DFT results

According to r²SCAN, In2Al2N3Sb [Pmm2] (remark: without LO-TO splitting) has a highest Γ-point phonon frequency of 719 cm^-1.

According to HSE06, Ru2NiAl3 [P-3m1] has a V/N of 12.6 A^3/atom.

According to HSE06, monoclinic GeSi7 [Cm] (with the lattice vectors of SnSi7) has a calculated minimum direct band gap of 1.556 eV.

At the r²SCAN level, CsAlSe2 [C2/c] shows a V/N of 34.8 A^3/atom.

At the SevenNet-l3i5 (machine-learned potential) level, SrPtSiGe2 [Fmm2] shows a max. Γ phonon freq. (computed cell) of 314.9 cm^-1 and a formation energy referenced to the I4mm phases of SrPtGe3 and SrPtSi3 of 39.21 meV atom⁻¹.

According to GAM, NaCuAl2O4 [R-3m] (1 + 1 superlattice) has a ΔH_f of -1.71 eV atom⁻¹.

At the PBEsol level, monoclinic RbCsHOI [Cm] shows a V/N of 31.4 A^3/atom.

According to r2SCAN+D3(BJ), monoclinic NbSeS [Pm] (remark: doubtful: the cell and its end members may not have kept one structure) has a formation energy referenced to the R3m phases of NbSe2 and NbS2 of -2.079 meV atom⁻¹.

According to PBEsol, hexagonal AuBa [P6_3/mmc] has a C13 of 24.28 GPa, a C33 of 86.81 GPa, a C44 of 14.29 GPa, a polycrystalline Poisson's ratio ν (Hill average) of 0.324, a polycrystalline longitudinal sound velocity of 2.695 km s⁻¹ and a transverse wave speed c_T in a polycrystalline solid of 1.375 km s⁻¹.

According to optB88-vdW, tetragonal Pt2NbCd [P4/mmm] (remark: without LO-TO splitting) has a highest Γ-point phonon frequency of 223 cm^-1.

According to r²SCAN, monoclinic Cu2AgFrSe2 [C2/m] has a V/N of 32.2 A^3/atom.

According to rSCAN, rhombohedral Zn3Cd2Se5 [R3m] (remark: doubtful: it includes the strain energy of another functional's geometry) has a ΔH_f of -0.78 eV atom⁻¹.

At the PET-OMAD-S (machine-learned potential) level, In2Ga2PSb3 [P3m1] (-1.6% uniaxial strain along [0001]) shows a lowest ω_opt(Γ) (< 0 if imaginary) of 24.94 cm^-1.

At the HSE06 level, AgBTe2 [C2/m] shows a lowest ω_opt(Γ) (< 0 if imaginary) of 45.37 cm^-1.

At the r²SCAN level, monoclinic AuLaSO2 [P2_1] (-3.6% (001) biaxial strain) shows a V/N of 19.4 A^3/atom.

At the evGW0@r2SCAN level, weberite-type La3TaO7 [Cmcm] shows a calculated band gap E_g of 5.73 eV. When La3TaO7 (Cmcm) is measured, the band gap is 4.6 eV (orthorhombic weberite).